[RPBE//rev-vdW-DF2] elementary step C2H6* + * → C2H5* + H* on W(110) (remark: not checked against measurements): Δ_rE for separately adsorbed species = -0.37 eV
[DFT (r2SCAN)] interstitial H near the interface of SiO2 on relaxed Si0.5Ge0.5(001), Si0.5Ge0.5, 8.6 Å from interface 1, bonding to Si: 2 at charge +1, 1 at charge -1 (remark: one site in one model; a metastable level in HSE06; the same calculation in HSE06 missed its lab check): +1/0 trap level above the Si0.5Ge0.5 valence band edge = 0.39 eV